DFT results

With WC, we obtain for Ba substituting for La in KLaTi2O6 in Imm2 (1 in 4) (remark: doubtful) a net spin moment of the cell of 0.430 μB and a largest spin moment on one atom of 0.027 μB.